Computed values

With r²SCAN+rVV10 with HSE06 band edges, we obtain for the Fm-3m LiF(100)/Fm-3m MgSe(100) heterojunction, lattice match 2 a valence band offset E$_v$(LiF) − E$_v$(MgSe) of -5.83 eV and a conduction band offset E$_c$(LiF) − E$_c$(MgSe) of 3.49 eV.